Within HSE06 on r2SCAN geometries, the metal atom (of those within 4 Å) whose 1s level changes most at an O vacancy (charge +2) in amorphous In-Ga oxide (In:Ga = 1:1) (remark: such values missed their lab check, which had only other elements; a learned potential made the glass; some sites aren't minima in HSE06; some sites include a lasting rearrangement of the glass) is found to have a mean abs(C_Q) of ¹¹⁵In bonded to 6 O (7 sites) of 260 MHz.